First-principles data

- YCu3Ga2 (space group Cmmm): r²SCAN lightness (L*) 77, colour parameter a* -2, color parameter b* 7, chroma in the CIE L*a*b* colour space 7
- BaSrLa2Ir (space group P4/mmm): r²SCAN lightness (L*) 78, colour parameter a* -4, color parameter b* 4, chroma in the CIE L*a*b* colour space 6
- Ti2P (space group P-62m): r²SCAN lightness (L*) 81, colour parameter a* 1, color parameter b* 15, chroma in the CIE L*a*b* colour space 15
- La2Pt4GaGe3 (space group P-4m2): r²SCAN lightness (L*) 72, colour parameter a* 7, color parameter b* 1, chroma in the CIE L*a*b* colour space 7
- YAu2Ga3 (space group C2/m): r²SCAN lightness (L*) 81, colour parameter a* 0.00, color parameter b* -1, chroma in the CIE L*a*b* colour space 1
- LaMg2Zn2In2 (space group R-3m): r²SCAN lightness (L*) 81, colour parameter a* 0.00, color parameter b* 3, chroma in the CIE L*a*b* colour space 3
- antiperovskite Ho3InN: r²SCAN lightness (L*) 79, colour parameter a* -2, color parameter b* 6, chroma in the CIE L*a*b* colour space 6
- La2Pd3Ge (space group Fmmm): r²SCAN lightness (L*) 74, colour parameter a* 4, color parameter b* -1, chroma in the CIE L*a*b* colour space 4
- Zr2Ni3PtSi4 (space group P-4m2): r²SCAN lightness (L*) 77, colour parameter a* -2, color parameter b* 1, chroma in the CIE L*a*b* colour space 3
- Sc2CoZn (space group Cmcm): r²SCAN lightness (L*) 73, colour parameter a* -4, color parameter b* -1, chroma in the CIE L*a*b* colour space 4
- Sr4NiZn3 (space group Pmm2): r²SCAN lightness (L*) 83, colour parameter a* 1, color parameter b* 4, chroma in the CIE L*a*b* colour space 4
- Au4InSnSb2 (space group I4/mmm): r²SCAN lightness (L*) 93, colour parameter a* -2, color parameter b* -1, chroma in the CIE L*a*b* colour space 2
- Y4Co3Al16 (space group P4/mmm): r²SCAN lightness (L*) 78, colour parameter a* -1, color parameter b* 1, chroma in the CIE L*a*b* colour space 1
- Zr5O2N5 (space group C2/m): r²SCAN lightness (L*) 55, colour parameter a* 1, color parameter b* -5, chroma in the CIE L*a*b* colour space 5
- Zr2Te (space group C2/m): r²SCAN+rVV10 lightness (L*) 72, colour parameter a* 1, color parameter b* 3, chroma in the CIE L*a*b* colour space 3
- Pd2Pt6In (space group P42/mnm): r²SCAN lightness (L*) 86, colour parameter a* 1, color parameter b* 4, chroma in the CIE L*a*b* colour space 4
- Zr3Pd4P4 (space group Immm): r²SCAN lightness (L*) 75, colour parameter a* 2, color parameter b* -1, chroma in the CIE L*a*b* colour space 2
- MgRh4Ir (space group C2/m): r²SCAN lightness (L*) 89, colour parameter a* 1, color parameter b* 2, chroma in the CIE L*a*b* colour space 2
- Ta2Nb3W (space group Cmmm): r²SCAN lightness (L*) 77, colour parameter a* 0.00, color parameter b* 0.00, chroma in the CIE L*a*b* colour space 1
- Zn4InGa (space group F-43m): r²SCAN lightness (L*) 97, colour parameter a* 0.00, color parameter b* 1, chroma in the CIE L*a*b* colour space 1
- Sr2Rh3ZnSn4 (space group P-4m2): r²SCAN lightness (L*) 78, colour parameter a* -2, color parameter b* 5, chroma in the CIE L*a*b* colour space 6
- SrNi2RuGa4 (space group R-3m): r²SCAN lightness (L*) 77, colour parameter a* 1, color parameter b* 9, chroma in the CIE L*a*b* colour space 9
- Zr3Ir2Si3 (space group Cmcm): r²SCAN lightness (L*) 74, colour parameter a* 1, color parameter b* -1, chroma in the CIE L*a*b* colour space 1
- Sc4Ni3Cu (space group P4/mmm): r²SCAN lightness (L*) 64, colour parameter a* 5, color parameter b* -2, chroma in the CIE L*a*b* colour space 5